Simulation summary

rocksalt LiCl, neutral Cl vacancy, charge state 0, unpaired electrons: 1 by DFT-r2SCAN (remark: this method missed its lab check) => formation energy (against half a free Cl2 molecule) 5.03 eV
RbBr, neutral Br vacancy, rock-salt, charge 0, unpaired electrons: 1 by RPA+ on r2SCAN's orbitals (remark: this method missed its lab check) => formation energy (against half a free Br2 molecule) 4.55 eV